Calculated properties

According to HSE, the magnesium-carbon pair (Mg_Hf–C_O) in monoclinic hafnium oxide (remark: the host may rearrange around C_O–Mg_Hf(+4); C_O–Mg_Hf(+4) may not be converged; the host may rearrange around C_O(+6); C_O(+6) may not be converged) has an association energy ((C_O-Mg_Hf)•••• from C_O•••••• + Mg_Hf′′, positive means attraction) of 4.16 eV.
At the HSE level, the zirconium-carbon pair (Zr_Al–C_O) in sapphire (alumina) (remark: C_O–Zr_Al(+4) may not be converged; the host may rearrange around C_O–Zr_Al(+4)) shows an association energy ((C_O-Zr_Al)•••• from C_O••• + Zr_Al•, positive means attraction) of -1.07 eV.
According to PBE0, Zr on Si's site next to interstitial Na in α-quartz SiO2 in P3221 has an association energy ((Zr_Si-Naᵢ)• from Zr_Si× + Naᵢ•, positive means attraction) of 0.16 eV.
According to r²SCAN, the hydrogen-vacancy pair (Hᵢ–V_Hf) in ordered Hf₀.₅Zr₀.₅O₂ in No. 7 (compositionally ordered alloy) (remark: v_Hf can rearrange into a lower defect) has an association energy ((V_Hf-Hᵢ)′ from V_Hf′′ + Hᵢ•, positive means attraction) of 1.68 eV and an association energy ((V_Hf-Hᵢ)′′′ from V_Hf′′′′ + Hᵢ•, positive means attraction) of 2.24 eV.
According to HSE, F on O's site next to S on O's site in wurtzite ZnO in P63mc has an association energy (EF = Ev + Eg/2, positive means attraction) of 0.04 eV, an association energy (n-type limit, EF = Ec, positive means attraction) of 0.04 eV and an association energy (neutral defects, positive means attraction) of 0.04 eV.
At the PBE0 level, the sulfur-iron pair (S_O–Fe_Ga) in β-gallium oxide (remark: Fe_Ga–S_O(+4) may not be converged; S_O(+4) may not be converged; the host may rearrange around S_O(+4)) shows an association energy ((Fe_Ga-S_O)•••• from Fe_Ga× + S_O••••, positive means attraction) of 0.06 eV.
According to r²SCAN, P on Si's site next to a vacancy of Si in ZrSiO4 in I41/amd (remark: P_Si–v_Si can rearrange into a lower defect; the host may rearrange around v_Si(-1); v_Si can rearrange into a lower defect) has an association energy ((P_Si-V_Si)× from P_Si• + V_Si′, positive means attraction) of 0.05 eV.
At the HSE level, the nitrogen-aluminum pair (N_O–Al_Zr) in baddeleyite (zirconia) (remark: the host may rearrange around Al_Zr–N_O(0)) shows an association energy (neutral defects, positive means attraction) of 2.32 eV.
According to PBE0, the hafnium-aluminum pair (Hf_La–Al_La) in hexagonal lanthanum oxide in No. 164 (remark: the host may rearrange around Al_La–Hf_La(+2)) has an association energy ((Al_La-Hf_La)•• from Al_La• + Hf_La•, positive means attraction) of 0.10 eV.
At the HSE level, the beryllium-cadmium pair (Beᵢ–Cd_Ga) in wurtzite gallium nitride shows an association energy ((Cd_Ga-Beᵢ)• from Cd_Ga′ + Beᵢ••, positive means attraction) of 1.37 eV.
According to r²SCAN, the hydrogen-chlorine pair (Hᵢ–Cl_C) in 4H-silicon carbide (remark: Cl_C–H_i(+4) may not be converged) has an association energy ((Cl_C-Hᵢ)•••• from Cl_C••• + Hᵢ•, positive means attraction) of -0.88 eV.
At the r²SCAN level, the oxygen-carbon pair (Oᵢ–C_Si) in beta-silicon nitride in No. 176 (remark: C_Si–O_i(+2) can rearrange into a lower defect; C_Si–O_i can rearrange into a lower defect; the host may rearrange around C_Si–O_i(+2)) shows an association energy ((C_Si-Oᵢ)•• from C_Si• + Oᵢ•, positive means attraction) of 1.22 eV.
According to PBE0, the hydrogen-silicon pair (Hᵢ–Si_Hf) in zircon-type hafnium silicate (remark: some electrons of Si_Hf–H_i(-3) may be the host's own) has an association energy ((Si_Hf-Hᵢ)′′′ from Si_Hf′′ + Hᵢ′, positive means attraction) of -0.15 eV.
According to HSE, the vacancy-boron pair (V_Ge–B_Si) in zinc-blende Si₀.₅Ge₀.₅ in No. 216 (compositionally ordered alloy) (remark: B_Si–v_Ge(0) can rearrange into a lower defect; B_Si(-1) can rearrange into a lower defect; v_Ge(0) can rearrange into a lower defect) has an association energy ((B_Si-V_Ge)× from B_Si′ + V_Ge× + h⁺, positive means attraction) of 0.61 eV.
At the HSE level, the hydrogen-vacancy pair (Hᵢ–V_N) in wurtzite aluminum nitride in No. 186 shows an association energy ((V_N-Hᵢ)× from V_N• + Hᵢ′, positive means attraction) of 1.46 eV, an association energy ((V_N-Hᵢ)′ from V_N× + Hᵢ′, positive means attraction) of 0.94 eV and an association energy ((V_N-Hᵢ)′′ from V_N′ + Hᵢ′, positive means attraction) of 0.45 eV.
At the HSE level, the magnesium-magnesium pair (Mg_Sc–Mg_Sc) in cubic scandium oxide in No. 206 (remark: the host may rearrange around Mg_Sc–Mg_Sc(+2); the host may rearrange around Mg_Sc(+1)) shows an association energy (Fermi level at the host's own trapped hole's level, positive means attraction) of 0.89 eV.